r²SCAN gives SrMnN<sub>3</sub> (space group Cmcm) an interband ε2 (3 eV) of 8.4 and an interband ε2 (5 eV) of 2.8.
r²SCAN gives MgTiCu2 (space group P4/mmm) a mean Bader charge (Mg) of 1.55 e, a mean Bader charge (Ti) of 1.29 e and a mean Bader charge (Cu) of -1.42 e.
r²SCAN gives Zr6CoP2 (space group P-62m) a resistivity times mean free path along worst axis of 25.4 ×10⁻¹⁶ Ω m².
r2SCAN+rVV10 predicts that Rb<sub>3</sub>TaTe<sub>4</sub> (space group I-43m) has an energy above hull of 42 meV/atom, a cohesive energy of 3.54 eV/atom, a density of 4.73 g/cm³ and a formation energy with spin-orbit coupling of -0.934 eV/atom.
r2SCAN+rVV10 predicts that the 119Sn Mössbauer spectrum of Pb<sub>3</sub>SnTe<sub>4</sub> (space group Pm-3m) has an isomer shift against CaSnO3 or SnO2 (Sn) of 3.57 mm/s and a quadrupole splitting (Sn) of 0.00 mm/s.
r²SCAN gives CsNi(SCN)<sub>3</sub> (space group P2<sub>1</sub>/c) a formation energy of -0.1 eV/atom.
r²SCAN gives rruffite (Ca<sub>2</sub>Cu(AsO<sub>4</sub>)<sub>2</sub>·2H<sub>2</sub>O) an elastic constant (C44) of 36.5 GPa, an elastic constant (C55) of 41.7 GPa, an elastic constant (C66) of 33.6 GPa, an elastic constant (C15) of 14.2 GPa, an elastic constant (C25) of 10.2 GPa and an elastic constant (C35) of 10.0 GPa.
r2SCAN+U gives TiTaO<sub>4</sub> (space group Pc) an electron density of states mass of 2.5 m_e, an effective density of conduction states at 300 K of 9.7e+19 per cm³, a distance to the next conduction band of its spin of 0.13 eV, a distance to the conduction bottom of the other spin of 0.35 eV, a hole mass of 6.6 m_e and a hole density of states mass of 5.1 m_e.
r²SCAN predicts that TlPuO4 (space group P21/c) has a sizes of spin moments (with spin-orbit coupling, Pu) of 0.90 μB.
r²SCAN predicts that CaAg<sub>6</sub>Zn<sub>6</sub> (space group Immm) has an electrons per atom (filled shells, Ag 4d) of 9.9, a band centre from the Fermi level (filled shells, Ag 4d) of -5.14 eV, an electrons per atom (filled shells, Zn 3d) of 10 and a band centre from the Fermi level (filled shells, Zn 3d) of -7.73 eV.
r²SCAN gives CrNi<sub>2</sub>Pd (space group P4/mmm) an interband ε2 (0.5 eV) of 119, an interband ε2 (0.75 eV) of 47, an interband ε2 (1 eV) of 35, an interband ε2 (1.25 eV) of 29, an interband ε2 (1.5 eV) of 21 and an interband ε2 (2 eV) of 17.
r²SCAN predicts that Sr<sub>2</sub>Au<sub>3</sub>Zn<sub>2</sub> (space group Cmcm) has an electrons per atom (filled shells, Au 5d) of 9.8, a band centre from the Fermi level (filled shells, Au 5d) of -4.78 eV, an electrons per atom (filled shells, Zn 3d) of 10 and a band centre from the Fermi level (filled shells, Zn 3d) of -7.44 eV.
r2SCAN+rVV10 gives BaAg2Bi2 (space group P4/nmm) a mean Bader basin volume (Ba) of 29.1 Å³, a mean Bader basin volume (Ag) of 24.0 Å³ and a mean Bader basin volume (Bi) of 33.4 Å³.
r²SCAN gives Ca6PdSi2 (space group P-62m) a calculated band gap of 0.0 eV.
r²SCAN predicts that Ag<sub>6</sub>Ga<sub>2</sub>Al<sub>3</sub> (space group R-3m) has an electrons per atom (filled shells, Al 3p) of 2.4 and a band centre from the Fermi level (filled shells, Al 3p) of -4.05 eV.
r²SCAN predicts that Y<sub>3</sub>Rh<sub>8</sub>Pt (space group R-3m) has a width of hyperbolic range of 0.00 eV and a mean interband ε2 from 800 to 2500 nm of 55.
r2SCAN+rVV10 predicts that LaYSe<sub>2</sub> (space group R3m) has a states at the Fermi level per eV per atom of its element (La 5d) of 0.46, a states at the Fermi level per eV per atom of its element (La 4f) of 0.11, a states at the Fermi level per eV per atom of its element (Y 4d) of 0.35 and a states at the Fermi level per eV per atom of its element (Se 4p) of 0.024.
r2SCAN+U gives K<sub>4</sub>U<sub>3</sub>NpO<sub>12</sub> (space group Im-3m) a largest spin moment within a sphere of 1.88 μB.
r²SCAN gives Y<sub>2</sub>Ag (space group P4/mmm) a largest spin moment within a sphere of 0.62 μB.
r²SCAN gives Ni<sub>9</sub>RuGa<sub>2</sub> (space group P4/mmm) a reflectance (450 nm) of 63 %, a reflectance (550 nm) of 68 %, a reflectance (633 nm) of 70 % and a reflectance (650 nm) of 70 %.
r²SCAN predicts that Ti<sub>4</sub>NbNi<sub>4</sub>P<sub>4</sub> (space group I4/m) has a volume of 13 Å³/atom.
r2SCAN+rVV10 gives Mn3Rh2Te8 (space group C2/m) a net spin moment (with spin-orbit coupling) of 11.29 μB per formula unit.
r²SCAN predicts that ScCu<sub>2</sub>Zn<sub>9</sub> (space group P6/mmm) has a magnetisation of 0.013 T and a spin polarisation at Fermi level of -3 %.
r2SCAN shifted to the HSE06 gap predicts that KGaCr<sub>2</sub>O<sub>8</sub> (space group P-3) has an onset of direct absorption at 1 per μm of 4.04 eV, a calculated onset above band gap of 0.15 eV, an onset of direct absorption at 10 per μm of 4.13 eV, a direct absorption at 589 nm of 0.00 per μm and an efficiency of an ideal solar cell 0.5 μm thick by direct absorption of 0.0 %.
r²SCAN gives cobalt sesquisulfide (space group P2<sub>1</sub>/m) a calculated band gap of 0.1 eV.
r²SCAN predicts that BaPd<sub>2</sub>In<sub>2</sub> (space group I4/mmm) has an electrons per atom (filled shells, In 5p) of 2.2 and a band centre from the Fermi level (filled shells, In 5p) of -2.33 eV.
r²SCAN gives SrRh<sub>5</sub>Sb<sub>3</sub> (space group Cmcm) an electrons per atom (filled shells, Rh 4d) of 8.5, a band centre from the Fermi level (filled shells, Rh 4d) of -2.42 eV, an electrons per atom (filled shells, Sb 5s) of 1.5, a band centre from the Fermi level (filled shells, Sb 5s) of -10.34 eV, an electrons per atom (filled shells, Sb 5p) of 3.4 and a band centre from the Fermi level (filled shells, Sb 5p) of -4.05 eV.
r²SCAN gives CsBe<sub>2</sub>F<sub>5</sub> (space group P4<sub>1</sub>32) a mean Bader basin volume (Cs) of 37.7 Å³, a mean Bader basin volume (Be) of 1.3 Å³ and a mean Bader basin volume (F) of 16.5 Å³.
r²SCAN predicts that MgCoGa<sub>4</sub> (space group Pmma) has a field gradient Vzz (Mg) of -1.54 ×10²¹ V/m², a field gradient's asymmetry (Mg) of 0.63, a quadrupole coupling size (Mg) of 7.42 MHz, a highest NQR line (Mg) of 2.09 MHz, a field gradient Vzz (Co) of -0.81 ×10²¹ V/m² and a field gradient's asymmetry (Co) of 0.19.
r²SCAN predicts that Ni<sub>3</sub>Ir (space group Pnma) has a states at the Fermi level of 0.96 per eV per atom.
r²SCAN predicts that Li<sub>3</sub>LaSm<sub>2</sub>Se<sub>6</sub> (space group C2/m) has a distance to the next valence band of 0.14 eV.
HSE06 gives Pa<sub>2</sub>AmO<sub>7</sub> (space group R-3m) a calculated band gap of 2.2 eV.